First-principles data

- ordered In0.5Ga0.5As(100) surface (space group Pmn21), 4.1 Å film: PET-OMat-S (machine-learned potential) surface formation energy 0.36 J m-2